Calculated properties

compound; symmetry; case; theory; remark; ionization potential [eV]
trigonal Cr2S3 (2-1-14) surface; -; top layer 3 S, then 4 Cr, from the bulk band edges; r2SCAN meta-GGA; -; 5.94
rhombohedral In7Te10 (10-11) surface; R32; top layer InTe0.5 (out of In2Te2), then InTe2, In, Te, In, 2 Te, In, In, Te, Te, Te, Te, Te, In, In, 2 Te, In, Te, In, InTe2, In2Te2 and Te, from the bulk band edges; r²SCAN+rVV10; -; 5.21
rhombohedral LaFeO3 (11-20) surface; -; top layer 2 O, then O, from the bulk band edges; HSE06 hybrid DFT; -; 6.53
Ag2CuAsO4; P1; (112) surface, ending in half a plane of O over O, O and O, from the bulk band edges; r2SCAN meta-GGA; -; 5.77
UO2(OH)2; Cmce; (001) surface, ending in OH over O, from the bulk band edges; r²SCAN+rVV10; -; 7.34
monoclinic Pb3O(OH)2I2 (100) surface; C2/m; top layer I, then Pb, from the bulk band edges; HSE06 hybrid DFT; -; 6.53
monoclinic La2N2Se (001) surface; C2/c; top layer a half-occupied layer of Se, then La, from the bulk band edges; r2SCAN meta-GGA; -; 2.46
monoclinic Cu2ZnSiTe2S2 (100) surface; C2; top layer a half-occupied layer of Cu, then Te, from the bulk band edges; HSE06 hybrid DFT; -; 5.04
orthorhombic CsSmMnSe3 (021) surface; Cmcm; top layer a half-occupied layer of Sm, then Se, from the bulk band edges; HSE06 hybrid DFT; 4f levels left out; 4.54
triclinic ordered Hf0.75Zr0.25O2 (10-1) surface; P1; top layer 2 O, then O and Zr, from the bulk band edges; r2SCAN meta-GGA; -; 6.26
M-YTaO4; C2/c; (010) surface, ending in 2 O over Y, from the bulk band edges; r2SCAN meta-GGA; -; 7.83
orthorhombic Cu2SO4 (111) surface; Fddd; top layer Cu, then O, from the bulk band edges; r²SCAN+rVV10; -; 5.13
tetragonal CdBeTe2 (101) surface; I-42d; top layer a half-occupied layer of Te, then Cd, from the bulk band edges; r²SCAN+rVV10; -; 5.05
La3Mn2Sb3O14; R-3m; (10-14) surface, ending in half a plane of O over 2 O and LaMn2Sb, from the bulk band edges; r²SCAN+U; -; 4.94
Sr6ZrO8; Fm-3m; (100) surface, ending in Sr2ZrO4 over O, from the bulk band edges; r2SCAN meta-GGA; -; 4.60
beta-Y2Si2O7 (111) surface; -; top layer O, then YO, from the bulk band edges; HSE06 hybrid DFT; -; 7.40
C14H26Cu2N4O10; P-1; (11-1) surface, ending in H (out of HO) over O (out of HO) and H2O, from the bulk band edges; HSE06 hybrid DFT; -; 6.38
orthorhombic ordered Hg0.5Zn0.5Se (100) surface; Pna2_1; top layer HgZnSe2, then HgZnSe2, from the bulk band edges; HSE06 hybrid DFT; -; 6.03
Sr5Mn2N6; C2/c; (11-1) surface, ending in Sr (out of SrN) over N (out of SrN) and Sr, from the bulk band edges; HSE06 hybrid DFT; -; 3.84
Ba4InIrO8; Cmmm; (041) surface, ending in BaO over In and 2 O, from the bulk band edges; r2SCAN meta-GGA; -; 3.46
Bi14Mo5O36; C2; (100) surface, ending in BiO over O, from the bulk band edges; HSE06 hybrid DFT; -; 6.77
orthorhombic BiInTe (001) surface; Pnma; top layer Te, then Bi, In and Te, from the bulk band edges; r²SCAN+rVV10; -; 5.03
KY(SeO3)2; Pnma; (101) surface, ending in O over 2 K, from the bulk band edges; HSE06 hybrid DFT; -; 6.39
Sr2Fe2OSe2F2; I4/mmm; (101) surface, ending in FeO over Sr, from the bulk band edges; HSE06 hybrid DFT; -; 4.28
Sr6Bi2AsP; P21/c; (010) surface, ending in 2 Sr over Bi, from the bulk band edges; HSE06 hybrid DFT; -; 2.65
fergusonite LuNbO4; C2/c; (010) surface, ending in 2 O over Lu, from the bulk band edges; r2SCAN meta-GGA; -; 7.84
monoclinic Cu2ZnSiSe3S (110) surface; Cm; top layer a half-occupied layer of Se, then Cu, from the bulk band edges; r2SCAN meta-GGA; -; 5.53
Tl2Zr3OF12; R-3m; (01-12) surface, ending in Tl2F2 over 2 F, Zr, F, TlF2 and F, from the bulk band edges; HSE06 hybrid DFT; -; 7.26
monoclinic PrHo3S6 (30-1) surface; P2_1/m; top layer S, then 2 S, from the bulk band edges; HSE06 hybrid DFT; 4f levels left out; 6.69
orthorhombic Cs2KTiF6 (001) surface; Immm; top layer F, then 2 Cs, from the bulk band edges; HSE06 hybrid DFT; -; 3.30
tetragonal ZnGa2SiAs4 (101) surface; I-42m; top layer a half-occupied layer of Zn, then As, from the bulk band edges; r2SCAN meta-GGA; -; 4.97
Ag3FeV2O8; C2/c; (001) surface, ending in half a plane of Ag over O, from the bulk band edges; HSE06 hybrid DFT; -; 6.48